DFT results

We ran DD-PBE0 on HSE06 geometries on interstitial Pt (Pt_i) in diamond cubic silicon [Fd-3m, no. 227] (charge +1, spin 1/2, about C2h symmetry, nucleus: Si with 4 Si at 2.32 to 2.58 Å and 1 Pt at 2.39 Å, with the most spin, mean of 2 alike) (remark: probably depends on the cell's size) and found that its net spin on the atom (in its Voronoi cell) is 0.086 electrons.